[DD-r2SCAN] zincblende ZnS (F-43m), Sn replacing Zn (Sn_Zn), in its lowest form at each charge (remark: not checked against measurements): V_rel (q = 0) = 22.0 Å3, slope of the defect formation energy versus biaxial strain in the (001) plane (tensile positive) for charge state 0 = -88 meV/%, strain coefficient of the formation energy for uniaxial stress along [110], tension positive, charge state q = 0 = -45 meV/%